DFT (LDA) gives LaScBr4Cl2 [Pm] (-1.5% uniaxial strain along [001]) (remark: doubtful: the cell may not be fully relaxed) a hole effective mass (harmonic mean over directions) of 2.554 mₑ.